Within DFT-HSE06, Br on the F site in rutile magnesium difluoride is found to have a distance from the Br atom to its nearest neighbour, Mg (charge +1) of 2.39 Å and a displacement of the Br atom from the lattice site (charge +1) of 0.11 Å.